Simulation summary

Calculations on an O atom (bonded to C, and to Hf of the surface) of intact adsorbed CO on bare monoclinic-phase HfO₂ (001) substrate (surface concentration Γ = 0.95 nm⁻²) with r²SCAN ΔSCF on r²SCAN+rVV10 geometries (remark: its lab check passed, but had no case like this; the surface is metastable, as it has a lower form; a bond of the surface opens) yield an EB(O 1s) (adsorbate-free surface E_vac = 0, calibrated to one experimental line) of 538.00 eV, an oxygen 1s core-electron binding energy shift (ΔCEBE) from the same level in the substrate of 1.95 eV, an initial-state term of ΔEB(O 1s) relative to the substrate line of 1.14 eV and a screening component of the substrate-referenced oxygen 1s binding-energy shift of 0.81 eV.